DFT results

AgCdScBr₆ [#163] was studied in r²SCAN+rVV10, where its electron density-of-states effective mass equals 3.0 m_0, its effective density of states for electrons at T = 300 K equals 1.3e+20 cm⁻³, its energy difference between the first and second conduction bands equals 0.00 eV, its effective hole mass equals 1.9 m_0, its hole density-of-states effective mass equals 6.3 m_0 and its VB effective density of states at 300 K equals 4e+20 cm⁻³.